Computed values

LAK on r2SCAN geometries gives an O atom (bonded to 5 Zn at 2.00 to 2.31 Å) in underdense amorphous InGaZnO4 of density 5.53 g/cm³ (defect-free, melt-quenched sample 4) (remark: such values missed their lab check; a learned potential made the glass) a ¹⁷O quadrupole coupling constant (C_Q) of 2.59 MHz.